reaction Mo(PhEt)* → Mo(cyclo[C(CHCH3)CHCHCHCHCH])* + H* on Mo(111), PhEt: ethylbenzene
functional: rev-vdW-DF2
remark: this method missed its lab check
activation barrier relative to the adsorbed reactant: 0.47 eV

the reaction Ru(cymene)(chd)* → Ru(cyclo[CH2CHCHCHCHCH])(cymene)* + H* on Ru(10-15), chd: 1,3-cyclohexadiene, cymene: p-cymene
functional: optB88-vdW//rev-vdW-DF2
remark: the same calculation in rev-vdW-DF2 missed its lab check
activation barrier relative to the adsorbed reactant: 0.15 eV
transition-state energy relative to the gas-phase reactant: -5.35 eV